a-In-Ga-O (cation ratio In:Ga = 3:1), O atom (bonded to 2 In and 1 Ga; 2.65 Å from the defect) at an O vacancy holding two H (charge 0; as two H on metals; the missing O was bonded to 2 In and 2 Ga; nearest metals Ga at 1.8 Å, In at 2.3 Å, Ga at 2.5 Å, In at 2.6 Å and Ga at 3.5 Å)
functional: r2SCAN
remark: not checked against measurements; a learned potential made the glass; with the core hole its sign may differ
initial-state O 1s binding-energy shift (relative to its element's mean in the defect-free film): -0.12 eV
initial-state O 1s binding-energy shift (relative to the same atom without the defect): 0.19 eV

amorphous In-Ga-Zn oxide (In:Ga:Zn = 4:2:3), O atom (bonded to 2 In, 1 Ga and 1 Zn; to 1 In, 1 Ga and 1 Zn without the defect; 3.39 Å from the defect) at an O vacancy (charge 0; the missing O was bonded to 1 In, 1 Ga and 1 Zn; nearest metals Ga at 1.7 Å, Zn at 1.9 Å, In at 2.4 Å, Zn at 3.0 Å and Zn at 3.5 Å)
functional: r2SCAN
remark: not checked against measurements; a learned potential made the glass; with the core hole its sign may differ
initial-state O 1s binding-energy shift (relative to its element's mean in the defect-free film): -0.15 eV
initial-state O 1s binding-energy shift (relative to the same atom without the defect): -0.06 eV

amorphous multicomponent oxide with In, Ga and Zn cations in a mole ratio of 3:2:1, O atom (bonded to 2 Ga and 1 Zn; to 1 In, 2 Ga and 1 Zn without the defect; 1.81 Å from the defect) at interstitial H (charge -1; as a hydroxyl; nearest metals Ga at 2.5 Å, Ga at 2.6 Å, Ga at 2.6 Å, In at 2.8 Å and In at 2.8 Å)
functional: r2SCAN
remark: not checked against measurements; a learned potential made the glass; it may ionize in a larger cell; metals trap two of the electrons, and in HSE06 such forms are almost never as stable as charge +1; includes a lasting rearrangement of the glass; without the cell's charged background, about 0.2 eV higher per unit of positive charge; with the core hole its sign may differ
initial-state O 1s binding-energy shift (relative to its element's mean in the defect-free film): 0.20 eV
initial-state O 1s binding-energy shift (relative to the same atom without the defect): 0.11 eV

amorphous In-Ga-Zn oxide (In:Ga:Zn = 1:2:1), O atom (bonded to 2 In and 1 Ga; 2.83 Å from the defect) at an O vacancy holding one H (charge +1; as H on metal; the missing O was bonded to 1 In and 2 Ga; nearest metals Ga at 1.8 Å, Ga at 2.2 Å, In at 3.3 Å, In at 3.4 Å and Ga at 3.5 Å)
functional: r2SCAN
remark: not checked against measurements; a learned potential made the glass; without the cell's charged background, about 0.2 eV higher per unit of positive charge; with the core hole its sign may differ
initial-state O 1s binding-energy shift (relative to its element's mean in the defect-free film): 0.02 eV
initial-state O 1s binding-energy shift (relative to the same atom without the defect): 0.25 eV

amorphous multicomponent oxide with In, Ga and Zn cations in a mole ratio of 1:3:6, O atom (bonded to 1 Ga and 2 Zn; 3.26 Å from the defect) at an O vacancy holding two H (charge 0; as two H on metals; the missing O was bonded to 4 Zn; nearest metals Zn at 1.8 Å, Zn at 2.1 Å, Zn at 2.4 Å, Zn at 2.8 Å and Ga at 3.4 Å)
functional: r2SCAN
remark: not checked against measurements; a learned potential made the glass; with the core hole its sign may differ
initial-state O 1s binding-energy shift (relative to its element's mean in the defect-free film): 0.09 eV
initial-state O 1s binding-energy shift (relative to the same atom without the defect): -0.08 eV

Ga2O3 in the amorphous state, O atom (bonded to 3 Ga; 2.46 Å from the defect) at an O vacancy holding two H (charge 0; as two H on metals; the missing O was bonded to 3 Ga; nearest metals Ga at 1.6 Å, Ga at 2.0 Å, Ga at 2.1 Å, Ga at 3.0 Å and Ga at 3.6 Å)
functional: r2SCAN
remark: not checked against measurements; a learned potential made the glass; with the core hole its sign may differ
initial-state O 1s binding-energy shift (relative to its element's mean in the defect-free film): 0.05 eV
initial-state O 1s binding-energy shift (relative to the same atom without the defect): -0.17 eV

amorphous multicomponent oxide with In, Ga and Zn cations in a mole ratio of 10:1:1, O atom (neighbours Zn at 1.88 Å (which has 3 O), In at 2.18 Å (5 O), In at 2.29 Å (6 O), In at 2.36 Å (6 O); 2.85 Å from the defect) at an O vacancy (charge +2; the missing O was bonded to 2 In and 1 Zn; nearest metals In at 2.4 Å, Zn at 2.5 Å, In at 2.6 Å, In at 3.3 Å and In at 3.6 Å)
functional: r2SCAN
remark: not checked against measurements; a learned potential made the glass; the structure isn't a minimum in HSE06; includes a lasting rearrangement of the glass; without the cell's charged background, about 0.2 eV higher per unit of positive charge; with the core hole its sign may differ
initial-state O 1s binding-energy shift (relative to its element's mean in the defect-free film): 0.41 eV
initial-state O 1s binding-energy shift (relative to the same atom without the defect): 0.66 eV

a-Ga-Zn-O (cation ratio Ga:Zn = 2:1), O atom (bonded to 3 Ga; 3.64 Å from the defect) (the higher in shift of 2 such) at interstitial H (charge +1; as a hydroxyl; nearest metals Ga at 2.3 Å, Ga at 2.4 Å, Ga at 2.6 Å, Ga at 3.3 Å and Ga at 3.3 Å)
functional: r2SCAN
remark: not checked against measurements; a learned potential made the glass; without the cell's charged background, about 0.2 eV higher per unit of positive charge; with the core hole its sign may differ
initial-state O 1s binding-energy shift (relative to its element's mean in the defect-free film): 0.51 eV
initial-state O 1s binding-energy shift (relative to the same atom without the defect): -0.03 eV